Calculated properties

- CaAuIn$_{2}$ (No. 63): optB86b-vdW density 8.22 g/cc, formation energy ΔE$_{cp}$ relative to the most competing phases -17 meV/atom, total density of states (TDOS) at E$_{F}$ 0.29 per eV per atom